crystal & space group & system & functional & remark & substitution energy [eV] \\
\hline
NbMoAl$_{10}$ & R$\bar{3}$, no. 148 & tin at the aluminum position (next to 9 Al and 3 Mo), site fraction 1/40 & PBEsol & doubtful: it includes the strain energy of another functional's geometry & 0.9 \\
IrCo$_2$NiAl$_4$ & P4/mmm, no. 123 & iron at the nickel position, site fraction 1/4 & PET-OMat-S (machine-learned potential) & - & 0.5 \\
AlB$_2$N$_3$ & Imm2, no. 44 & carbon at the nitrogen position (4-fold site), site fraction 1/15 & SevenNet-0 (machine-learned potential) & - & 3.5 \\
AlBAs$_2$ & R3m, no. 160 & silicon at the boron position, site fraction 1/7 & PET-OMAD-S (machine-learned potential) & - & -0.6 \\
InAl$_2$P$_3$ & Cm, no. 8 & tin at the indium position (site 2 of 2), site fraction 1/6 & MACE-MPA-0 (machine-learned potential) & - & 0.5 \\
4H-SiC & P6$_3$mc, no. 186 & aluminum at the silicon position (site 2 of 2), site fraction 1/16 & PET-OMat-S+D3(BJ) (machine-learned potential) & - & 1.6 \\
MoCoAl10 & R-3 & Ga substituting for Co, 1 in 4 & PBE & doubtful: it includes the strain energy of another functional's geometry & 1.6 \\
BeGeAs$_2$ & R3m, no. 160 & bismuth at the germanium position, site fraction 1/7 & PBEsol & doubtful: it includes the strain energy of another functional's geometry & 1.2 \\
CuTi$_2$S$_4$ & I4$_1$/amd, no. 141 & indium at the copper position, site fraction 1/4 & PET-OMAD-S (machine-learned potential) & - & 0.8 \\
Hf$_3$Zr$_3$N$_4$O$_6$ & Cm, no. 8 & carbon at the nitrogen position (site 4 of 4), site fraction 1/8 & PBE & - & 4.2 \\
FeSi-type RhSi & - & arsenic at the silicon position, site fraction 1/16 & PBE & doubtful & 1.4 \\
ZrMo2 & I41/amd & Hf substituting for Zr, under -0.8% of biaxial strain in the (001) plane, 1 in 8 & r²SCAN & - & -0.1 \\